{"compound": "MnBa3N3", "space_group": "P63/m, hexagonal", "method": "DFT (r2SCAN)", "Bader partial charge averaged over Ba sites [e]": 1.23, "Bader partial charge averaged over Mn sites [e]": 0.96, "Bader partial charge averaged over N sites [e]": -1.50}
{"compound": "CuAlSeS", "space_group": "I212121", "method": "DFT (r2SCAN)", "Bader partial charge averaged over Cu sites [e]": 0.48, "Bader partial charge averaged over Al sites [e]": 2.28, "Bader partial charge averaged over Se sites [e]": -1.33, "Bader partial charge averaged over S sites [e]": -1.43}
{"compound": "InCo2Sc8", "space_group": "C2/m, monoclinic", "method": "DFT (r2SCAN)", "Bader partial charge averaged over Sc sites [e]": 1.14, "Bader partial charge averaged over Co sites [e]": -3.25, "Bader partial charge averaged over In sites [e]": -2.61}
{"compound": "TaTi5C6", "space_group": "C2/m, monoclinic", "method": "DFT (r2SCAN)", "Bader partial charge averaged over Ti sites [e]": 1.79, "Bader partial charge averaged over Ta sites [e]": 2.08, "Bader partial charge averaged over C sites [e]": -1.84}
{"compound": "SnGaSbO6", "space_group": "P-31c, trigonal", "method": "DFT (r2SCAN)", "Bader partial charge averaged over Ga sites [e]": 2.03, "Bader partial charge averaged over Sn sites [e]": 2.64, "Bader partial charge averaged over Sb sites [e]": 3.09, "Bader partial charge averaged over O sites [e]": -1.29}
{"compound": "NbI5", "space_group": "P21/c, monoclinic", "method": "r2SCAN+rVV10", "Bader partial charge averaged over Nb sites [e]": 1.73, "Bader partial charge averaged over I sites [e]": -0.35}
{"compound": "Ga20Ni11U4", "space_group": "C2/m, monoclinic", "method": "DFT (r2SCAN)", "Bader partial charge averaged over U sites [e]": 1.37, "Bader partial charge averaged over Ni sites [e]": -0.57, "Bader partial charge averaged over Ga sites [e]": 0.04}
{"compound": "V3Ti3Sb2", "space_group": "R32, rhombohedral", "method": "DFT (r2SCAN)", "Bader partial charge averaged over Ti sites [e]": 0.90, "Bader partial charge averaged over V sites [e]": 0.17, "Bader partial charge averaged over Sb sites [e]": -1.60}
{"compound": "InHf3C2 MAX phase", "method": "DFT (r2SCAN)", "Bader partial charge averaged over Hf sites [e]": 1.78, "Bader partial charge averaged over In sites [e]": -0.94, "Bader partial charge averaged over C sites [e]": -2.20}
{"compound": "PtNiZnO4", "space_group": "Imma, orthorhombic", "method": "r2SCAN+U", "Bader partial charge averaged over Zn sites [e]": 1.33, "Bader partial charge averaged over Ni sites [e]": 1.33, "Bader partial charge averaged over Pt sites [e]": 1.59, "Bader partial charge averaged over O sites [e]": -1.06}
{"compound": "C7H17Cl3NOTa", "space_group": "P-1, triclinic", "method": "r2SCAN+rVV10", "Bader partial charge averaged over N sites [e]": -1.20, "Bader partial charge averaged over H sites [e]": 0.03, "Bader partial charge averaged over Ta sites [e]": 2.66, "Bader partial charge averaged over C sites [e]": 0.15, "Bader partial charge averaged over O sites [e]": -1.11, "Bader partial charge averaged over Cl sites [e]": -0.64}
{"compound": "PaLiNa2S4", "space_group": "P2/m, monoclinic", "method": "DFT (r2SCAN)", "Bader partial charge averaged over Na sites [e]": 0.86, "Bader partial charge averaged over Li sites [e]": 0.91, "Bader partial charge averaged over Pa sites [e]": 2.35, "Bader partial charge averaged over S sites [e]": -1.25}
{"compound": "SnSr5Se6", "space_group": "C2/m, monoclinic", "method": "r2SCAN+rVV10", "Bader partial charge averaged over Sr sites [e]": 1.50, "Bader partial charge averaged over Sn sites [e]": 0.95, "Bader partial charge averaged over Se sites [e]": -1.41}
{"compound": "PtCo", "space_group": "I41/amd, tetragonal", "method": "DFT (r2SCAN)", "Bader partial charge averaged over Co sites [e]": 0.54, "Bader partial charge averaged over Pt sites [e]": -0.54}
{"compound": "IrTi3Te6", "space_group": "R-3, rhombohedral", "method": "DFT (r2SCAN)", "Bader partial charge averaged over Ti sites [e]": 1.41, "Bader partial charge averaged over Ir sites [e]": -0.36, "Bader partial charge averaged over Te sites [e]": -0.65}
{"compound": "AuPdSr4", "space_group": "C2/c, monoclinic", "method": "r2SCAN+rVV10", "Bader partial charge averaged over Sr sites [e]": 1.01, "Bader partial charge averaged over Pd sites [e]": -2.12, "Bader partial charge averaged over Au sites [e]": -1.91}
{"compound": "BiTa3P6O24", "space_group": "R3, rhombohedral", "method": "DFT (r2SCAN)", "Bader partial charge averaged over Bi sites [e]": 2.24, "Bader partial charge averaged over Ta sites [e]": 3.17, "Bader partial charge averaged over P sites [e]": 3.91, "Bader partial charge averaged over O sites [e]": -1.47}
{"compound": "AlAg2MgSr", "space_group": "I-4m2, tetragonal", "method": "DFT (r2SCAN)", "Bader partial charge averaged over Sr sites [e]": 1.39, "Bader partial charge averaged over Mg sites [e]": 1.42, "Bader partial charge averaged over Ag sites [e]": -1.62, "Bader partial charge averaged over Al sites [e]": 0.43}
{"compound": "Au6PdMg", "space_group": "P-6m2, hexagonal", "method": "DFT (r2SCAN)", "Bader partial charge averaged over Mg sites [e]": 1.65, "Bader partial charge averaged over Pd sites [e]": 0.08, "Bader partial charge averaged over Au sites [e]": -0.29}
{"compound": "Al8Fe3Mg9Si12O48", "space_group": "P1, triclinic", "method": "r2SCAN+U", "Bader partial charge averaged over Mg sites [e]": 1.79, "Bader partial charge averaged over Fe sites [e]": 1.52, "Bader partial charge averaged over Al sites [e]": 2.61, "Bader partial charge averaged over Si sites [e]": 3.31, "Bader partial charge averaged over O sites [e]": -1.69}
{"compound": "SrMg4In", "space_group": "Pmma", "method": "DFT (r2SCAN)", "Bader partial charge averaged over Sr sites [e]": 1.25, "Bader partial charge averaged over Mg sites [e]": 0.58, "Bader partial charge averaged over In sites [e]": -3.58}
{"compound": "C14 Laves phase NbFe2", "space_group": "P63/mmc", "method": "DFT (r2SCAN)", "Bader partial charge averaged over Nb sites [e]": 0.83, "Bader partial charge averaged over Fe sites [e]": -0.42}
{"compound": "Hf3Zr3CoGa2", "space_group": "P-62m", "method": "DFT (r2SCAN)", "Bader partial charge averaged over Hf sites [e]": 0.85, "Bader partial charge averaged over Zr sites [e]": 1.00, "Bader partial charge averaged over Co sites [e]": -2.23, "Bader partial charge averaged over Ga sites [e]": -1.66}
{"compound": "PuCCl", "space_group": "C2/m", "method": "r2SCAN+rVV10", "Bader partial charge averaged over Pu sites [e]": 1.77, "Bader partial charge averaged over C sites [e]": -1.06, "Bader partial charge averaged over Cl sites [e]": -0.71}